{"formula": "Zn₂VIO₇", "sg": "Pc, No. 7", "xc": "r²SCAN", "elastic constant C46 [GPa]": -1.7}
{"formula": "W3MoTe4Se4", "sg": "P3m1", "xc": "r²SCAN+rVV10 and r²SCAN", "elastic constant C11 [GPa]": 168, "elastic constant C12 [GPa]": 34.7, "elastic constant C13 [GPa]": 11.3, "elastic constant C33 [GPa]": 46.4, "elastic constant C44 [GPa]": 17.0, "elastic constant C14 [GPa]": 0.0}
{"formula": "ZnCl2", "sg": "Pna21", "xc": "r²SCAN+rVV10 and r²SCAN", "elastic constant C44 [GPa]": 9.9, "elastic constant C55 [GPa]": 6.5, "elastic constant C66 [GPa]": 11.0}
{"formula": "rhombohedral perovskite CsGeCl₃", "xc": "r²SCAN+rVV10 and r²SCAN", "elastic constant C11 [GPa]": 26.6, "elastic constant C12 [GPa]": 7.2, "elastic constant C13 [GPa]": 12.1, "elastic constant C33 [GPa]": 21.4, "elastic constant C44 [GPa]": 14.1, "elastic constant C14 [GPa]": 5.5}
{"formula": "In3AlP4", "sg": "P-43m", "xc": "r²SCAN", "elastic constant C11 [GPa]": 107, "elastic constant C12 [GPa]": 57.3, "elastic constant C44 [GPa]": 49.9}
{"formula": "Na6WP4", "sg": "P63mc", "xc": "r²SCAN", "elastic constant C11 [GPa]": 56.3, "elastic constant C12 [GPa]": 23.4, "elastic constant C13 [GPa]": 20.1, "elastic constant C33 [GPa]": 50.0, "elastic constant C44 [GPa]": 17.2}
{"formula": "AgCuAl₂O₄", "sg": "P6̄m2, No. 187", "xc": "r²SCAN", "elastic constant C11 [GPa]": 319, "elastic constant C12 [GPa]": 86.7, "elastic constant C13 [GPa]": 78.0, "elastic constant C33 [GPa]": 549, "elastic constant C44 [GPa]": 24.0}
{"formula": "Ag₃GeF₇", "sg": "Cm, No. 8", "xc": "r²SCAN", "elastic constant C46 [GPa]": -4.2}
{"formula": "SrNiF4", "sg": "Cmc21", "xc": "r²SCAN+U and HSE06", "elastic constant C44 [GPa]": 15.1, "elastic constant C55 [GPa]": 47.8, "elastic constant C66 [GPa]": 29.5}
{"formula": "PtO2", "sg": "P63mc", "xc": "r²SCAN+rVV10 and r²SCAN", "elastic constant C11 [GPa]": 391, "elastic constant C12 [GPa]": 117, "elastic constant C13 [GPa]": 37.1, "elastic constant C33 [GPa]": 60.1, "elastic constant C44 [GPa]": 21.4}
{"formula": "Rb₄Al₂S₅", "sg": "Pna2₁, No. 33", "xc": "r²SCAN+rVV10 and r²SCAN", "elastic constant C11 [GPa]": 40.5, "elastic constant C12 [GPa]": 18.5, "elastic constant C13 [GPa]": 15.3, "elastic constant C22 [GPa]": 41.5, "elastic constant C23 [GPa]": 17.6, "elastic constant C33 [GPa]": 52.3}
{"formula": "La₂CuAlS₅", "sg": "Cmc2₁, No. 36", "xc": "r²SCAN", "elastic constant C11 [GPa]": 158, "elastic constant C12 [GPa]": 51.1, "elastic constant C13 [GPa]": 59.8, "elastic constant C22 [GPa]": 87.7, "elastic constant C23 [GPa]": 45.8, "elastic constant C33 [GPa]": 120}
{"formula": "C₁₀H₂₄BrN₂NaO₅", "sg": "C2, No. 5", "xc": "r²SCAN+rVV10 and r²SCAN", "elastic constant C46 [GPa]": -0.6}
{"formula": "ZnCr₂O₇", "sg": "P2₁, No. 4", "xc": "r²SCAN", "elastic constant C44 [GPa]": 11.6, "elastic constant C55 [GPa]": 13.4, "elastic constant C66 [GPa]": 5.4, "elastic constant C15 [GPa]": -7.3, "elastic constant C25 [GPa]": -0.1, "elastic constant C35 [GPa]": 0.0}
{"formula": "Ag₄TiTe₄", "sg": "I4̄2m, No. 121", "xc": "r²SCAN+rVV10 and r²SCAN", "elastic constant C11 [GPa]": 60.2, "elastic constant C12 [GPa]": 36.3, "elastic constant C13 [GPa]": 39.1, "elastic constant C33 [GPa]": 59.2, "elastic constant C44 [GPa]": 10.8, "elastic constant C66 [GPa]": 20.0}
{"formula": "ordered FeAs₀.₅P₁.₅", "sg": "Pm, No. 6", "xc": "r²SCAN", "elastic constant C44 [GPa]": 106, "elastic constant C55 [GPa]": 196, "elastic constant C66 [GPa]": 194, "elastic constant C15 [GPa]": -2.3, "elastic constant C25 [GPa]": -1.8, "elastic constant C35 [GPa]": -7.8}
{"formula": "Zn₂GeSiN₄", "sg": "I4̄2m, No. 121", "xc": "r²SCAN", "elastic constant C11 [GPa]": 297, "elastic constant C12 [GPa]": 175, "elastic constant C13 [GPa]": 151, "elastic constant C33 [GPa]": 311, "elastic constant C44 [GPa]": 146, "elastic constant C66 [GPa]": 183}
{"formula": "Gd11Y5O24", "sg": "C2", "xc": "r²SCAN and HSE06", "elastic constant C46 [GPa]": -0.1}
{"formula": "Cu₂MgTiS₄", "sg": "I4̄2m, No. 121", "xc": "r²SCAN", "elastic constant C11 [GPa]": 99.7, "elastic constant C12 [GPa]": 71.9, "elastic constant C13 [GPa]": 66.3, "elastic constant C33 [GPa]": 93.8, "elastic constant C44 [GPa]": 26.0, "elastic constant C66 [GPa]": 33.2}
{"formula": "Ca₄Al₆O₁₂S", "sg": "I4̄3m, No. 217", "xc": "r²SCAN", "elastic constant C11 [GPa]": 126, "elastic constant C12 [GPa]": 80.3, "elastic constant C44 [GPa]": 38.7}
{"formula": "NiS3O9", "sg": "Cc", "xc": "r²SCAN+U and HSE06", "elastic constant C46 [GPa]": -1.3}
{"formula": "La2YB10O19", "sg": "C2", "xc": "GGA-PBEsol", "elastic constant C46 [GPa]": 0.5}
{"formula": "CsNbB₂O₆", "sg": "Pmn2₁, No. 31", "xc": "r²SCAN", "elastic constant C11 [GPa]": 164, "elastic constant C12 [GPa]": 31.3, "elastic constant C13 [GPa]": 33.2, "elastic constant C22 [GPa]": 84.7, "elastic constant C23 [GPa]": 25.9, "elastic constant C33 [GPa]": 96.8}
{"formula": "Mg₂Si₂AsP₃", "sg": "C2, No. 5", "xc": "r²SCAN", "elastic constant C11 [GPa]": 119, "elastic constant C12 [GPa]": 60.0, "elastic constant C13 [GPa]": 39.4, "elastic constant C22 [GPa]": 122, "elastic constant C23 [GPa]": 54.9, "elastic constant C33 [GPa]": 137}
{"formula": "cobaltite (CoAsS)", "xc": "r²SCAN", "elastic constant C44 [GPa]": 102, "elastic constant C55 [GPa]": 101, "elastic constant C66 [GPa]": 104}
{"formula": "Ag5AuF8", "sg": "I-4", "xc": "r²SCAN", "elastic constant C11 [GPa]": 62.7, "elastic constant C12 [GPa]": 45.8, "elastic constant C13 [GPa]": 37.8, "elastic constant C33 [GPa]": 67.2, "elastic constant C44 [GPa]": 7.6, "elastic constant C66 [GPa]": 13.6}
{"formula": "Ca₄MgNi₃Si₈O₂₄", "sg": "C2, No. 5", "xc": "r²SCAN+U and HSE06", "elastic constant C44 [GPa]": 76.6, "elastic constant C55 [GPa]": 55.9, "elastic constant C66 [GPa]": 75.2, "elastic constant C15 [GPa]": 20.9, "elastic constant C25 [GPa]": 12.8, "elastic constant C35 [GPa]": 23.7}
{"formula": "NiSc₂TiO₆", "sg": "R3, No. 146", "xc": "r²SCAN+U and HSE06", "elastic constant C11 [GPa]": 327, "elastic constant C12 [GPa]": 165, "elastic constant C13 [GPa]": 119, "elastic constant C33 [GPa]": 261, "elastic constant C44 [GPa]": 87.3, "elastic constant C14 [GPa]": 7.0}
{"formula": "Li₂MnSnS₄", "sg": "Pc, No. 7", "xc": "r²SCAN and HSE06", "elastic constant C44 [GPa]": 16.9, "elastic constant C55 [GPa]": 15.9, "elastic constant C66 [GPa]": 14.2, "elastic constant C15 [GPa]": 0.2, "elastic constant C25 [GPa]": 0.1, "elastic constant C35 [GPa]": 0.3}
{"formula": "ordered Mg₀.₅Cd₀.₅Se", "sg": "I4̄2d, No. 122", "xc": "r²SCAN+rVV10 and r²SCAN", "elastic constant C11 [GPa]": 63.6, "elastic constant C12 [GPa]": 46.5, "elastic constant C13 [GPa]": 46.5, "elastic constant C33 [GPa]": 64.5, "elastic constant C44 [GPa]": 23.3, "elastic constant C66 [GPa]": 23.4}
{"formula": "Cu2CdSiTe2S2", "sg": "C2", "xc": "r²SCAN", "elastic constant C44 [GPa]": 36.4, "elastic constant C55 [GPa]": 24.5, "elastic constant C66 [GPa]": 37.6, "elastic constant C15 [GPa]": -12.3, "elastic constant C25 [GPa]": 1.8, "elastic constant C35 [GPa]": 7.9}
{"formula": "SrMgF₄", "sg": "Cmc2₁, No. 36", "xc": "r²SCAN", "elastic constant C44 [GPa]": 19.8, "elastic constant C55 [GPa]": 58.8, "elastic constant C66 [GPa]": 34.7}